Computed values

[r2SCAN meta-GGA] TiNb(PO₄)₃ [No. 161]: highest polar longitudinal frequency = 1266 cm-1
[r2SCAN+rVV10] Hf3Te2 [I4/mmm], at 600 K: median speed (heat carriers along the best direction) = 1.7 km/s, median lifetime (heat carriers along the best direction) = 7.5 ps